formula & space group & case & theory & remark & result & measured \\
\hline
GaAlO$_3$ & R32 & +0.5% biaxial strain in the (0001) plane & GGA-PBEsol & - & average volume per atom 9.2 A^3/atom & - \\
rock-salt GaP & Fm-3m & - & GGA-PBE & - & theoretical energy gap 0.00 eV & GaP (zincblende, F-43m): band gap = 2.3 eV (300 K) \\
LaYGa$_2$S$_6$ & R32 & at 15 GPa & GGA-PBE & - & average volume per atom 18.1 A^3/atom & - \\
C7Si5 & C2 & - & r²SCAN & - & theoretical E$_g$^dir 0.303 eV & - \\
Ta2Nb2WC5 & R-3m & +2% biaxial strain in the (0001) plane & DFT-LDA & doubtful: the k-mesh, or the interpolation on it, may be too coarse & average DOS within approximately ±0.2 eV of the Fermi level 0.385 states/eV per atom & - \\
dhcp Al & P63/mmc & - & WC & without LO-TO splitting & top zone-centre optical mode 326 cm⁻¹ & - \\
Ni$_9$Sn$_2$Sb & I4/mmm & -1.5% uniaxial strain along [100] & DFT-LDA & doubtful: the average over energy may be far from the value at the Fermi level itself, and can even change the other way & average DOS within approximately ±0.4 eV of the Fermi level 0.895 states/eV per atom & - \\
ZrSiO4 & C2 & - & MACE-MPA-0+D3(BJ) (machine-learned potential) & - & enthalpy of formation -3.05 eV atom⁻¹ & ZrSiO4 (zircon, I41/amd): formation enthalpy = -2033.4 kJ/mol, or -3.5125 eV/atom (298 K) \\
Hf$_4$SSe$_7$ & P3m1 & +2% biaxial strain in the (0001) plane & DFT-LDA & - & total energy per atom referenced to zero strain 7.647 meV atom⁻¹; mean in-plane stress (negative in compression) 2.806 GPa & - \\
MgZn$_2$O$_3$ & I-4m2 & +1.2% biaxial strain in the (001) plane & vdW-DF-C09 & - & average volume per atom 12.0 A^3/atom & - \\
Pb$_5$C$_3$Ge$_2$ & R3m & - & PET-OMat-S (machine-learned potential) & - & average volume per atom 24.1 A^3/atom & - \\
NaMnO$_2$ & P-1 & -1% biaxial strain in the (001) plane & GGA-PBEsol & - & first-shell Na bond distance (max.) 2.394 Å; perpendicular strain ε$_⊥$ along the (001) normal 0.557 % & - \\